Relaxed structures from a DFT study of the reaction CH3OH* → CH2OH* + H* on Rh(211) precovered with 1.7 (Cp) per nm²

They can include metastable forms and reference structures, such as a clean host or a free molecule. Learned potentials proposed many of the starting structures, and made any amorphous part.

A slab (C15H15Rh120), relaxed in rev-vdW-DF2 with the first 60 atoms held:
150
Lattice="13.4753 0 0 -2.6951 13.2031 0 0 0 25" pbc="T T F"
Rh 6.738 0 6
Rh -0.27 1.32 6
Rh 6.199 2.641 6
Rh -0.808 3.961 6
Rh 5.66 5.281 6
Rh -1.347 6.601 6
Rh 5.121 7.922 6
Rh -1.887 9.242 6
Rh 4.582 10.562 6
Rh -2.426 11.883 6
Rh 2.156 0.44 6.778
Rh 8.624 1.76 6.778
Rh 1.617 3.081 6.778
Rh 8.085 4.401 6.778
Rh 1.078 5.721 6.778
Rh 7.546 7.042 6.778
Rh 0.539 8.362 6.778
Rh 7.007 9.682 6.778
Rh 0 11.002 6.778
Rh 6.468 12.323 6.778
Rh 11.05 0.88 7.556
Rh 4.043 2.2 7.556
Rh 10.511 3.521 7.556
Rh 3.504 4.841 7.556
Rh 9.972 6.161 7.556
Rh 2.965 7.482 7.556
Rh 9.433 8.802 7.556
Rh 2.426 10.122 7.556
Rh 8.894 11.443 7.556
Rh 1.887 12.763 7.556
Rh 0 0 8.334
Rh 6.468 1.32 8.334
Rh -0.539 2.641 8.334
Rh 5.929 3.961 8.334
Rh -1.078 5.281 8.334
Rh 5.39 6.601 8.334
Rh -1.617 7.922 8.334
Rh 4.851 9.242 8.334
Rh -2.156 10.562 8.334
Rh 4.312 11.883 8.334
Rh 8.894 0.44 9.112
Rh 1.887 1.76 9.112
Rh 8.355 3.081 9.112
Rh 1.347 4.401 9.112
Rh 7.816 5.721 9.112
Rh 0.808 7.042 9.112
Rh 7.277 8.362 9.112
Rh 0.27 9.682 9.112
Rh 6.738 11.002 9.112
Rh -0.269 12.323 9.112
Rh 4.312 0.88 9.89
Rh 10.78 2.2 9.89
Rh 3.773 3.521 9.89
Rh 10.241 4.841 9.89
Rh 3.234 6.161 9.89
Rh 9.702 7.482 9.89
Rh 2.695 8.802 9.89
Rh 9.163 10.122 9.89
Rh 2.156 11.443 9.89
Rh 8.624 12.763 9.89
Rh 13.189 1.311 10.662
Rh 6.177 2.634 10.658
Rh 12.648 3.961 10.654
Rh 5.637 5.279 10.657
Rh 12.114 6.602 10.655
Rh 5.103 7.924 10.665
Rh 11.576 9.241 10.669
Rh 4.566 10.559 10.666
Rh 11.04 11.88 10.661
Rh 4.032 13.198 10.66
Rh 2.147 0.414 11.42
Rh 8.602 1.745 11.394
Rh 1.587 3.073 11.397
Rh 8.053 4.395 11.39
Rh 1.048 5.731 11.413
Rh 7.525 7.049 11.391
Rh 0.519 8.358 11.424
Rh 6.988 9.691 11.413
Rh -0.013 11.007 11.427
Rh 6.45 12.304 11.418
Rh 11.053 0.858 12.198
Rh 4.042 2.184 12.191
Rh 10.506 3.51 12.173
Rh 3.501 4.853 12.19
Rh 9.966 6.171 12.175
Rh 2.964 7.486 12.191
Rh 9.432 8.825 12.201
Rh 2.429 10.12 12.218
Rh 8.895 11.443 12.192
Rh 1.891 12.76 12.187
Rh 6.464 1.319 13.034
Rh 12.915 2.637 13.027
Rh 5.924 3.962 13.037
Rh 12.381 5.281 13.035
Rh 5.391 6.602 13.031
Rh 11.849 7.921 13.038
Rh 4.854 9.241 13.041
Rh 11.312 10.574 13.027
Rh 4.316 11.884 13.035
Rh 10.777 13.2 13.021
Rh 8.865 0.47 13.68
Rh 1.846 1.783 13.667
Rh 8.332 3.088 13.691
Rh 1.317 4.37 13.67
Rh 7.797 5.708 13.69
Rh 7.265 8.326 13.678
Rh 0.242 9.681 13.67
Rh 0.748 7.01 13.815
Rh 6.688 10.99 13.825
Rh -0.329 12.325 13.895
Rh 10.713 2.223 14.409
Rh 3.714 3.512 14.393
Rh 10.179 4.829 14.41
Rh 9.651 7.434 14.411
Rh 2.148 11.456 14.445
Rh 4.256 0.914 14.472
Rh 3.174 6.117 14.46
Rh 2.621 8.774 14.475
Rh 9.105 10.085 14.479
Rh 8.553 12.774 14.477
C 0.887 6.96 15.977
C 6.812 11.012 15.987
C -0.151 11.678 16.032
C -0.656 13.016 15.981
H 0.988 0.085 16.089
H -0.777 10.796 16.179
C 3.15 0.731 16.309
C 1.98 6.003 16.263
H -0.147 6.723 16.251
C 1.452 8.295 16.257
C 7.885 10.034 16.277
H 5.771 10.796 16.255
C 7.402 12.34 16.271
C 1.291 11.724 16.352
H 1.791 4.968 16.548
H 0.82 9.13 16.549
C 1.634 13.139 16.515
C 3.175 6.737 16.571
C 2.847 8.162 16.571
H 7.676 9.003 16.565
C 9.094 10.744 16.582
C 8.794 12.176 16.58
H 6.796 13.201 16.555
H 2.98 1.717 16.744
H 5.229 0.275 17.026
H 4.068 6.327 17.043
H 1.764 10.963 16.98
H 3.463 8.913 17.069
H 9.969 10.318 17.074
H 9.419 12.919 17.078
